Simulation summary

We ran PW91 on CoNiAs2 in P-3m1, trigonal ([11-20] axis strained uniaxially by -0.8%) and found that its electronic DOS in a window of about ±0.2 eV centered on the Fermi energy is 0.674 states/eV per atom and its Fermi velocity averaged over the Fermi surface is 4.357 10⁵ m/s.
When Lu2AgGa in P4/mmm, tetragonal (pressure: 6 GPa) is calculated with PBE+SOC, the electronic DOS in a window of about ±0.2 eV centered on the Fermi energy is 0.524 states/eV per atom.
When Mn2FePt in P4/mmm is calculated with LAK, the electronic DOS in a window of about ±0.2 eV centered on the Fermi energy is 0.627 states/eV per atom, the electron spin polarization in an energy window around E_F is -54.98 % and the largest on-site spin moment is 4.069 μB.
When TiWMoNi in F-43m, cubic is calculated with PW91, the electronic DOS in a window of about ±0.2 eV centered on the Fermi energy is 1.269 states/eV per atom and the Fermi velocity averaged over the Fermi surface is 2.584 10⁵ m/s.
When TiTaNbN3 in P3m1, trigonal is calculated with PBE, the electronic DOS in a window of about ±0.2 eV centered on the Fermi energy is 0.419 states/eV per atom.
We ran r2SCAN on AgCu2Al6 in P2/m, monoclinic and found that its electronic DOS in a window of about ±0.2 eV centered on the Fermi energy is 0.243 states/eV per atom.
We ran PBE on alpha-NbPd3 and found that its electronic DOS in a window of about ±0.2 eV centered on the Fermi energy is 0.468 states/eV per atom and its Fermi velocity averaged over the Fermi surface is 4.587 10⁵ m/s.
We ran r2SCAN on Cu7Zn in P2/m and found that its electronic DOS in a window of about ±0.2 eV centered on the Fermi energy is 0.305 states/eV per atom.